First-principles data

compound & space group & case & functional & remark & result \\
\hline
Sr4YSc7O16 & Pm & at 2 GPa & PBEsol & - & average volume per atom 12.4 A^3/atom \\
Ca$_2$SbN$_3$ & C2/c, No. 15 & - & LDA & doubtful: it includes the strain energy of another functional's geometry & formation energy per atom -0.97 eV per atom \\
AgVGe & P4/nmm, No. 129 & - & BLYP & - & formation energy per atom 0.17 eV per atom \\
FeAl & Imma & +3% biaxial strain in the (001) plane, other dimensions held & PBEsol & without LO-TO splitting & highest phonon wavenumber at q = 0 (without LO–TO splitting) 361 cm-1 \\
CsSbBr6 & R-3 & - & r2SCAN & - & lowest zone-centre optic mode frequency (negative when imaginary) 32.88 cm-1 \\
MoPd & Pmma & - & LDA & - & formation energy per atom -0.07 eV per atom \\
VRhSn & F$\bar{4}$3m, No. 216 & on the lattice of TaRhSn & PBEsol & - & calculated E$_g$^dir 0.746 eV \\
ordered Rb$_{0.5}$K$_{1.5}$NaAs & P3m1, No. 156 & -1% uniaxial strain along [11-20] & PET-OMat-S (machine-learned potential) & - & lowest zone-centre optic mode frequency (negative when imaginary) 47.44 cm-1 \\
C2H2O4 & P21/c & at 3 GPa & MACE-MPA-0+D3(BJ) (machine-learned potential) & doubtful: it relaxed to a cell whose proportions differ from the given one's by over 8% & lowest zone-centre optic mode frequency (negative when imaginary) 34.73 cm-1 \\
BeAu2SiS4 & I-4 & - & r²SCAN+SOC & - & average volume per atom 18.7 A^3/atom \\
SiGe4C & P3m1 & - & PET-MAD-S 1.6 (machine-learned potential) & - & K$_0$ 87 GPa \\
ScGeSe$_3$ & R$\bar{3}$, No. 148 & - & rVV10 & - & K$_0$ 33 GPa \\
ordered Rb$_{0.5}$Li$_{0.5}$I & Immm, No. 71 & - & vdW-DF & - & average volume per atom 41.0 A^3/atom \\
CsAuF$_5$ & C2/m, No. 12 & - & MS1 & - & calculated band-gap energy 0.00 eV \\
Al$_2$GeSe & I$\bar{4}$2d, No. 122 & - & r2SCAN & - & hole effective mass m$_h$* harmonically averaged over directions 0.531 m0 \\
Al$_2$NP & Cm, No. 8 & - & SCAN & - & hole effective mass m$_h$* harmonically averaged over directions 0.478 m0 \\